Simulation summary

- amorphous InGaZnO4 with a low mass density of 5.24 g cm⁻³, H atom (of a hydroxyl; nearest O at 0.972 and 2.15 Å; its O has In at 2.22 Å (which has 5 O), In at 2.23 Å (6 O), In at 2.41 Å (3 O)) at interstitial H (charge -1; as a hydroxyl; nearest metals In at 2.5 Å, In at 2.7 Å, Zn at 2.8 Å, In at 2.8 Å and In at 3.1 Å): r2SCAN meta-GGA (remark: such values missed their lab check, which had only other elements; a learned potential made the glass; metals trap two of the electrons, and in HSE06 such forms are almost never as stable as charge +1; includes a lasting rearrangement of the glass) ²H quadrupolar coupling constant (C_Q) 0.282 MHz, quadrupole asymmetry parameter η 0.04